Computed values

formula & symmetry & case & functional & result \\
\hline
La2W2O9 & P-1 & K substituting for W (5-fold site), 1 in 4 & hybrid DFT (HSE06) & calculated HOMO-LUMO gap 2.180 eV; net magnetic moment of the simulation cell (spin only) 5 μ_B; maximum local spin moment 1.056 μ_B \\
trigonal Nb₂CSTe & P3m1, #156 & - & rVV10 & calculated HOMO-LUMO gap 0.000 eV \\
tetragonal YScIn₂N₄ & I4/mmm, #139 & neutral vacant Y site (Va_Y), 32-atom cell & hybrid DFT (HSE06) & calculated HOMO-LUMO gap 0.000 eV; net magnetic moment of the simulation cell (spin only) 3 μ_B; maximum local spin moment 0.316 μ_B \\
trigonal Ta₆NbVC₄ & P3m1, #156 & neutral vanadium interstitial, 48-atom cell & hybrid DFT (HSE06) & calculated HOMO-LUMO gap 0.000 eV \\